Simulation summary

Compound, Symmetry, Case, experimental value, Functional, Remark, Surface energy [J/m2]
NaSb, P21/c, "(001) surface, 5.6 Å film", -, PET-MAD-S 1.6+D3(BJ) (machine-learned potential), -, 0.4
TaVO4(100), "Cmmm, orthorhombic", thickness t = 9.8 Å, -, PBEsol, -, 1.2
bct Sn, I4/mmm, "(100) surface, 11.9 Å film", "Sn (phase not stated): mean surface energy = 0.685 J/m² (at high temperature, zero creep)", PBEsol, -, 0.6
GaAlAs2(11-20), "P3m1, trigonal", thickness t = 6.0 Å, -, PBEsol, -, 0.7
w-BN, P63mc, "(10-10) surface, 4.4 Å film", -, vdW-DF2, doubtful: it includes the strain energy of another functional's geometry, -0.5
PbCdTe2(11-20), "R-3m, rhombohedral", thickness t = 9.0 Å, -, PBE, -, 0.1
indium nitride (InN), "F-43m, cubic", "(110) surface plane, thickness t = 16.1 Å", -, PBE, -, 1.3
Al, Fm-3m, "(001) surface, 4.0 Å film", Al (Fm-3m): mean surface energy = 0.98 J/m² (crystal-vapor), SevenNet-l3i5 (machine-learned potential), -, 0.9
zinc silicate (Zn2SiO4), "I-42d, tetragonal", "(110) surface plane, thickness t = 12.4 Å", -, PBEsol, -, 1.0
Cu2TlS2(101), "I4/mmm, tetragonal", thickness t = 3.6 Å, -, PET-OMat-S (machine-learned potential), -, 0.3
Sc2GaN3, P-3m1, "(10-10) surface, 5.5 Å film", -, PET-OMat-S (machine-learned potential), -, 1.8
FeNiB2, Pmn21, "(010) surface, 20.8 Å film", -, LDA, doubtful: it includes the strain energy of another functional's geometry, 3.0
cubic aluminum phosphide(110), -, thickness t = 11.6 Å, -, MACE-MPA-0+D3(BJ) (machine-learned potential), -, 1.1
GaAlN2(11-20), "R3m, rhombohedral", thickness t = 6.3 Å, -, PET-OMat-S (machine-learned potential), -, 2.0
NbW, Cmme, "(110) surface, 9.2 Å film", -, PBEsol, -, 3.3
MnP-type nickel monosilicide(100), "Pnma, orthorhombic", thickness t = 5.2 Å, -, PBE, -, 2.1
WGeSi, I4mm, "(100) surface, 8.2 Å film", -, PBE, -, 2.2
orthorhombic Ti3Sn(001), -, thickness t = 7.1 Å, -, MACE-MPA-0 (machine-learned potential), -, 1.5
Pb2SSe(11-20), "R-3m, rhombohedral", thickness t = 8.5 Å, -, WC, doubtful: it includes the strain energy of another functional's geometry, 0.5
silicon carbide (SiC), "P63/mmc, hexagonal", "(10-10) surface plane, thickness t = 12.4 Å", SiC (phase not stated): mean surface energy = 2.8 J/m² (ceramic), LDA, -, 3.7
KAgBr2(10-10), "P-3m1, trigonal", thickness t = 11.0 Å, -, PBE+D3, doubtful: it includes the strain energy of another functional's geometry, 0.2
InGa2PAs2(11-20), "P3m1, trigonal", thickness t = 10.3 Å, -, PET-OMat-S (machine-learned potential), -, 0.5
TaWMo(100), "I4mm, tetragonal", thickness t = 9.5 Å, -, EAM (force field), -, 2.6
CsCl-type IrAl(110), -, thickness t = 6.3 Å, -, PBEsol, -, 2.2
Pb4TeSSe2(110), "P4mm, tetragonal", thickness t = 9.2 Å, -, PBE, doubtful: it includes the strain energy of another functional's geometry, 0.2
MnP-type chromium phosphide(001), "Pnma, orthorhombic", thickness t = 11.8 Å, -, LDA, doubtful: it includes the strain energy of another functional's geometry, 2.9
InGaN2(100), "Pmn21, orthorhombic", thickness t = 6.8 Å, -, PBE, -, 1.2
IrPt2(001), "Immm, orthorhombic", thickness t = 4.2 Å, -, PBE, -, 2.0
ScInN2(110), "P4/mmm, tetragonal", thickness t = 4.5 Å, -, LDA, -, 1.2
Si3As3N(0001), "P63/m, hexagonal", thickness t = 5.7 Å, -, PET-MAD-S 1.6 (machine-learned potential), -, 0.4
tetragonal zircon bismuth vanadate(110), "I41/amd, tetragonal", thickness t = 10.3 Å, -, r2SCAN, doubtful: it includes the strain energy of another functional's geometry, 0.5
L10 iron platinum(101), "P4/mmm, tetragonal", thickness t = 6.5 Å, -, MACE-MPA-0 (machine-learned potential), -, 1.7